crystal  space group  case  functional  remark  Mg magnetic moment in the lowest-energy configuration [Bohr magnetons]  ground-state relaxation volume [Å³]  minimum Mg-V distance in the ground state [Å]  minimum Mg-Al distance in the ground state [Å]
AlV2C  No. 194  magnesium diffusing interstitially  r²SCAN  a structure wasn't relaxed in its final electronic state  0  19.5  2.73  2.88